DFT results

PBE gives ordered Zr<sub>0.5</sub>Ti<sub>2.5</sub>N<sub>2</sub>O<sub>3</sub> [Cm] (-1% biaxial strain in the (001) plane) a hole mass (harmonic mean over directions) of 0.900 m_e, an energy relative to the unstrained cell of 3.166 meV/atom and a mean in-plane stress, positive in tension of -3.879 GPa.

PET-MAD-S 1.6 (machine-learned potential) predicts that Y<sub>2</sub>InN<sub>3</sub> [Immm] has a lowest optical phonon at the zone centre (negative if imaginary) of 109.0 cm⁻¹.

r2SCAN gives a 2D sheet of GeTe (-1% biaxial strain in its plane) an electron affinity of 3.33 eV.

PET-OMAD-S (machine-learned potential) predicts that ordered Si<sub>0.5</sub>Sn<sub>0.5</sub> [F-43m] has a volume of 26.9 Å³ per atom.

PBE gives In<sub>2</sub>GaSb<sub>3</sub> [Cm] (remark: doubtful) an elastic Debye temperature of 201.8 K.

PBEsol gives monoclinic NaOH (-1.5% uniaxial strain along [010]) a longest distance from Na to its first shell of neighbours of 2.763 Å and a mean transverse strain of 0.279 %.

PBEsol gives ordered In<sub>0.25</sub>Ga<sub>0.75</sub>As [Cm] (remark: doubtful) a shear modulus (Hill average) of 35.67 GPa, a Young's modulus (Hill average) of 89.88 GPa, a Poisson's ratio (Hill average) of 0.260, a Vickers hardness (empirical estimate) of 5.386 GPa, a longitudinal speed of sound in a polycrystal of 4.514 km/s and a transverse speed of sound in a polycrystal of 2.571 km/s.

LAK predicts that Ag2CuSn [P21/m] (+4.5% biaxial strain in the (100) plane, other dimensions held) (remark: doubtful: it includes the strain energy of another functional's geometry) has an energy relative to the unstrained cell of -96.96 meV/atom.

PBE gives LiAgTa2O6 [R3] a volume of 11.8 Å³ per atom.

PBEsol predicts that monoclinic ZnWO<sub>4</sub> has a theoretical smallest direct gap of 2.843 eV.

PBE predicts that ordered ZnGeAs<sub>0.5</sub>P<sub>1.5</sub> [C2] (at 1.5 GPa) has a volume of 20.7 Å³ per atom.

MACE-MPA-0 (machine-learned potential) predicts that ordered Ga<sub>0.25</sub>Al<sub>0.75</sub>N [R-3m] (+1.5% biaxial strain in the (11-20) plane, other dimensions held) has an energy relative to the unstrained cell of 6.950 meV/atom and a mean in-plane stress, positive in tension of 8.267 GPa.

PBEsol predicts that Ag2GaAlS4 [I-4] (+0.8% biaxial strain in the (001) plane) has a lattice constant a of 5.686 Å, a lattice constant c of 10.34 Å, a density of 4.377 g/cm³, a mean distance to the nearest neighbour of 2.331 Å, a shortest distance from Ag to its first shell of neighbours of 2.512 Å and a longest distance from Ag to its first shell of neighbours of 2.515 Å.

rVV10 gives ZnIn<sub>2</sub>P<sub>2</sub>Cl<sub>2</sub> [R3m] a volume of 26.5 Å³ per atom.

PBEsol gives L12 Co<sub>3</sub>Pt (at 15 GPa) a volume of 11.1 Å³ per atom.

PET-OMat-S+D3(BJ) (machine-learned potential) gives InTe [P6<sub>3</sub>/mmc] (on the lattice of InSe) a shear modulus (Hill average) of 12.46 GPa, a Young's modulus (Hill average) of 34.84 GPa, an elastic constant C11 of 74.69 GPa, an elastic constant C12 of 44.07 GPa, an elastic constant C13 of 40.65 GPa and an elastic constant C33 of 123.5 GPa.